At the PBE+D3 level, CuCNSe in R3m, rhombohedral shows a me* of 0.51 m0.

At the DFT-PBE level, PtMnO3 in R3c, rhombohedral shows a maximum site-projected spin moment of 4.251 μ_B.

According to DFT-PBE, CaMn2Ga3 in Cmcm has a unit cell dimension a of 10.03 Å, a b lattice parameter of 8.125 Å and a c lattice constant of 5.364 Å.

At the MACE-MPA-0 (machine-learned potential) level, Fe5Mn3 in Cmm2, orthorhombic shows a GH of 85.42 GPa and a VRH Young's modulus of 210.4 GPa.

At the DFT-PBE level, ordered In0.5Ga0.5BN2 in P3m1, trigonal shows a me* of 0.31 m0.

At the HSE06@PBE level, ordered GaSe0.75S0.25 in P3m1, trigonal (+1.8% shear strain between [11-20] and [0001]) shows a calculated min. direct gap of 1.636 eV.

At the DFT-PBEsol level, Ba2NiMoSe6 in Fm-3m (at 6 GPa) (remark: doubtful) shows a net magnetic moment μ of 0.13 μ_B/atom.

According to PET-MAD-S 1.6+D3(BJ) (machine-learned potential), Zn2NCl in P3m1, trigonal (+2% biaxial strain in the (0001) plane, other dimensions held) has a frequency of the lowest Γ-point optical mode (negative values denote imaginary frequencies) of 81.50 cm^-1.

According to DFT-PBEsol, NbInO4 in Cmmm, orthorhombic (on the lattice of BiNbO4) has a me* of 0.42 m0.

According to DFT-PBE, InGaPAs in R3m (on the lattice of InAlPAs) has a mean nearest-neighbour (NN) spacing of 2.498 Å and a ⟨d⟩ from the Ga site to its 4 NNs of 2.478 Å.

According to GW (G0W0@PBEsol), BiTaK2O6 in Fm-3m, cubic has a calculated electronic band gap of 1.87 eV.

At the DFT-PBE level, GaBP2 in R3m, rhombohedral shows a me* of 0.33 m0.

At the MACE-MPA-0 (machine-learned potential) level, ordered TiSi0.75Ge0.25 in Fmmm, orthorhombic shows a cell volume per atom of 14.9 A^3/atom.

At the DFT-PBEsol level, HgMg2SeTe2 in P3m1 shows a cell volume per atom of 31.3 A^3/atom.

According to rSCAN, ScGe2InTe5 in P3m1, trigonal (at 2 GPa) has a density of states within about 0.2 eV of the Fermi energy of 0.377 states/eV per atom.

According to DFT (r2SCAN), ZnPbSSe in P6_3mc, hexagonal has a directionally averaged hole effective mass (harmonic mean) of 0.525 m0.

At the PBE+D3(BJ) level, Bi3SbTe6 in R3m, rhombohedral (-1% biaxial strain in the (001) plane) shows a c lattice constant of 61.03 Å, a ρ of 7.675 g/cm^3, a mean nearest-neighbour (NN) spacing of 3.074 Å, a smallest first-neighbour distance of antimony of 3.009 Å, a longest Sb bond length in the first coordination shell of 3.154 Å and an ε⊥ (normal to the (001) plane) of 1.112 %.

According to DFT-PBE, CrWB8 in C2/m, monoclinic (-3% biaxial strain in the (100) plane) has a longest W bond length in the first coordination shell of 2.288 Å and an ε⊥ (normal to the (100) plane) of 1.407 %.

At the Tersoff (force field) level, Ge5Si in Imm2, orthorhombic (+0.5% biaxial strain in the (001) plane) shows an energy difference ΔE with respect to the unstrained lattice of 0.527 meV/atom and an average in-plane stress (tensile positive) of 0.758 GPa.

According to HSE06@PBE, α-SnCN2H5I3 in Amm2, orthorhombic (+3% uniaxial strain along [010]) has a calculated electronic band gap of 1.27 eV.

According to DFT (r2SCAN), Ta3Te2Se in P-6m2 has a density of states within about 0.2 eV of the Fermi energy of 0.715 states/eV per atom.

At the PET-OMat-S (machine-learned potential) level, Co4PdPt in R-3m, rhombohedral shows an elastic constant C11 of 289.6 GPa, an elastic constant C12 of 145.2 GPa, an elastic constant C13 of 82.68 GPa, an elastic constant C33 of 256.2 GPa and an elastic constant C44 of -23.93 GPa.

At the DFT (LDA) level, AgCs2SbCl6 double perovskite (-1% biaxial strain in the (110) plane) shows a directionally averaged hole effective mass (harmonic mean) of 0.322 m0.

According to DFT (r2SCAN), CuCd in Amm2, orthorhombic has a density of states within about 0.2 eV of the Fermi energy of 0.305 states/eV per atom and a ⟨vF⟩ of 12.81 10⁵ m/s.

According to DFT (LDA), Nb5Hf3N8 in Fmm2, orthorhombic (remark: doubtful: it includes the strain energy of another functional's geometry) has a formation enthalpy of -1.76 eV atom⁻¹.

According to DFT-PBEsol, ZnSiN2 in R3m, rhombohedral has a me* of 0.22 m0.

At the PBE0@PBE level, spinel Al2CdO4 shows a calculated min. direct gap of 4.959 eV.

At the PET-OMat-S (machine-learned potential) level, AuFeB8 in C2/m, monoclinic shows a formation enthalpy of 0.31 eV atom⁻¹.

At the DFT-PBEsol level, YLaO3 in P3m1, trigonal shows a GH of 40.02 GPa, a VRH Young's modulus of 109.1 GPa, an elastic constant C11 of 225.0 GPa, an elastic constant C12 of 144.8 GPa and an elastic constant C13 of 89.97 GPa.

According to DFT-PBEsol, ordered Sn0.5Ge0.5O2 in Cmmm, orthorhombic (+3% biaxial strain in the (001) plane) has a unit cell dimension a of 6.650 Å, a b lattice parameter of 6.757 Å, a c lattice constant of 2.997 Å, a ρ of 6.296 g/cm^3, a mean nearest-neighbour (NN) spacing of 1.959 Å and a smallest first-neighbour distance of tin of 2.030 Å.

According to DFT-PBEsol, NiRu2 in Cmme, orthorhombic (on the lattice of Fe2Ni) has a density of states within about 0.2 eV of the Fermi energy of 1.600 states/eV per atom.

At the MACE-MPA-0 (machine-learned potential) level, Ge3Sb4 in P31c, trigonal shows a frequency of the lowest Γ-point optical mode (negative values denote imaginary frequencies) of 20.26 cm^-1.